Computed values

methyl-functionalized amorphous SiO$_2$ (model of SiOCH) with 2.8 Si-CH$_3$/nm² and 1.4 OH/nm², trichloro(propyl)silane adsorbed, supercell area of 1.45 nm²; transition-state theory on r2SCAN+rVV10 (remark: not checked against measurements; one patch of a glass that a learned potential made; the slab may have a lower form); Arrhenius activation energy of molecular desorption at 250 °C 0.53 eV; log10 of the attempt frequency for molecular desorption in s⁻¹ at 250 °C 17.4; log10[k$_{des}$,mol (s⁻¹)] at 150 °C 11.1; log10[k$_{des}$,mol (s⁻¹)] at 250 °C 12.3; log10[k$_{des}$,mol (s⁻¹)] at 350 °C 13.1